DFT results

Calculations on AsAuCaSr (F-43m, cubic) with r2SCAN yield a formation energy of -1.1 eV/atom.
Calculations on ordered Ga₀.₅Al₀.₅Se (Pnma, orthorhombic) with r2SCAN yield a formation energy of -0.7 eV/atom.
Calculations on Heusler Co₂FeIn with r2SCAN+rVV10 yield a formation energy of 0.0 eV/atom.
Calculations on Ta2Hf2Ru (I4/mmm) with PBEsol yield a formation energy of -0.1 eV/atom.
With r2SCAN, we obtain for Cs₂MgSe₆Y₂Zn (Amm2, orthorhombic) a formation energy of -1.8 eV/atom.
Calculations on AgCu₅Ru₂ (P4/mmm, tetragonal) with r2SCAN+SOC yield a formation energy of 0.3 eV/atom.
Calculations on Ti3VC2As2 (P3m1) with LDA (remark: doubtful: it includes the strain energy of another functional's geometry) yield a formation energy of -0.9 eV/atom.
With optPBE-vdW, we obtain for Ca4Ta2O9 (P63/m) (remark: doubtful: it includes the strain energy of another functional's geometry) a formation energy of -3.3 eV/atom.
With OFR2, we obtain for Ta2NbN3 (Ima2) (remark: doubtful: it includes the strain energy of another functional's geometry) a formation energy of -1.4 eV/atom.
Calculations on In₅Sr (F-43m, cubic) with HSE06 (remark: doubtful: it includes the strain energy of another functional's geometry) yield a formation energy of -0.2 eV/atom.
With rev-vdW-DF2, we obtain for N₃YZr₂ (I4/mmm, tetragonal) a formation energy of -1.9 eV/atom.
With HSE06, we obtain for In₃Nb₅ (Cmmm, orthorhombic) a formation energy of -0.1 eV/atom.
Calculations on BrC₂CsN₂ (R-3m, rhombohedral) with r2SCAN yield a formation energy of 0.0 eV/atom.
Calculations on ordered Ga₀.₈₇₅Al₀.₁₂₅ (P-6m2, hexagonal) with LDA (remark: doubtful: it includes the strain energy of another functional's geometry) yield a formation energy of 0.1 eV/atom.
With r2SCAN+SOC, we obtain for Cu₃Ir₄Sn₂ (P-3m1, trigonal) a formation energy of 0.1 eV/atom.
With PET-OMat-S (machine-learned potential), we obtain for Ca2AuN (R-3m) a formation energy of -0.8 eV/atom.
Calculations on HfN₃TiZr (P-6m2, hexagonal) with r2SCAN+SOC yield a formation energy of -1.8 eV/atom.
With optB88-vdW, we obtain for ordered SrTe₀.₂₅Se₀.₇₅ (R-3m, rhombohedral) a formation energy of -2.1 eV/atom.
Calculations on zinc orthovanadate (Zn₃V₂O₈) (Cmce, orthorhombic) with PBEsol yield a formation energy of -2.0 eV/atom.
Calculations on ordered Sn₀.₈Ge₀.₂Se (I4, tetragonal) with r2SCAN yield a formation energy of -0.4 eV/atom.
Calculations on Nb₂Zn (P4/nmm, tetragonal) with PET-OMAD-S (machine-learned potential) yield a formation energy of 0.1 eV/atom.
Calculations on Fe₂NiRu₅ (I4/mmm, tetragonal) with r2SCAN+rVV10 yield a formation energy of 0.3 eV/atom.
Calculations on Ca₂CuHgP₂ (P-6m2, hexagonal) with vdW-DF2 (remark: doubtful: it relaxed to a cell whose proportions differ from the given one's by over 8%) yield a formation energy of -0.5 eV/atom.
Calculations on strontium aluminate (SrAl₂O₄) (P2₁/m, monoclinic) with vdW-DF yield a formation energy of -3.3 eV/atom. Experimentally, SrAl2O4 (P21) has a formation enthalpy of -2338.9 kJ/mol, or -3.463 eV/atom (298 K).